monoclinic MgFeF6 (space group P21/c) / r2SCAN+U / relative volume change on filling with lithium: 1.3 % / average Li insertion potential vs. Li metal: 6.32 V / mean binding energy of lithium atoms occupying interstitial voids: 6.32 eV per atom / lithium uptake in atoms per formula unit: 1 / decomposition energy after filling with lithium (negative if stable): 40 meV atom⁻¹
tetragonal NaAuF4 (space group I4/mcm) / DFT (r2SCAN) / total magnetic moment per atom: 0.00 μB/atom
hexagonal LiB (space group P63/mmc) / DFT (PBE) / calculated electronic band gap: 0.00 eV
hexagonal TiPdSn (space group P63/mmc) / DFT (r2SCAN) / ferromagnetic stabilization energy relative to the lowest competing magnetic order: -30 meV per magnetic atom
tetragonal KCrF3 (space group I4/mcm) / r2SCAN+U fit to orders, mean field / molecular-field Néel point (fit to ordered spin states): 156 K
cubic Fe2Sc3B3O12 (space group Ia-3d) / r2SCAN+U / G: 118 GPa / E-modulus: 302 GPa
trigonal K5ScO2F4 (space group P-3m1) / DFT (r2SCAN) / formation energy per atom: -2.89 eV per atom
triclinic Te7SCl2 (space group P1) / r2SCAN+D4 / average volume per atom: 36.3 Å^3/atom
cubic CePd6Bi (space group Fm-3m) / DFT (PBE) / formation energy per atom: -0.49 eV per atom
rhombohedral CaLaIr7 (space group R-3m) / DFT (PBE) / total magnetic moment per atom: 0.00 μB/atom
rhombohedral LaLuO3 (space group R-3c) / hybrid DFT (HSE06) / average volume per atom: 14.8 Å^3/atom
orthorhombic TlVO3 (space group Pbcm) / DFT (PBE) / calculated electronic band gap: 2.72 eV
orthorhombic BaZnS2 (space group Pnma) / r2SCAN+rVV10 / formation energy per atom: -1.70 eV per atom
hexagonal Ra2AcSbO6 (space group P63mc) / hybrid DFT (HSE06) / calculated electronic band gap: 4.29 eV
orthorhombic Rb2AuBi (space group Cmcm) / hybrid DFT (HSE06) / calculated Eg^dir: 1.49 eV
ScRh2Al (space group P4/mmm) / DFT (r2SCAN) / formation energy per atom: -1.11 eV per atom
tetragonal KRh2Te2 (space group I4/mmm) / DFT (r2SCAN) / G: 16 GPa / E-modulus: 43 GPa
monoclinic Lu2ZnTiO6 (space group P21/c) / r2SCANh / average volume per atom: 11.0 Å^3/atom
monoclinic Mg3Co5Ni4B6 (space group P2) / DFT (r2SCAN) / average volume per atom: 9.7 Å^3/atom
cubic Rb2LiAlF6 (space group Fm-3m) / an optimally tuned hybrid (PBE-based, with a spin-orbit correction) / excess of the minimum direct energy gap over Eg as predicted by the optimally tuned hybrid: 0.00 eV
rhombohedral CsLaTe2 (space group R-3m) / DFT (PBE) / total magnetic moment per atom: 0.00 μB/atom
O3-type NaCrS2 / DFT (r2SCAN) / G: 43 GPa / E-modulus: 107 GPa
monoclinic Ba2SrWO6 (space group C2/m) / DFT (r2SCAN) / volumetric mass density: 6.73 g/cm3 / energy relative to the most stable decomposition products: -39 meV atom⁻¹ / E_coh: 6.08 eV per atom
tetragonal K2InBi (space group I41cd) / DFT (r2SCAN) / average volume per atom: 39.7 Å^3/atom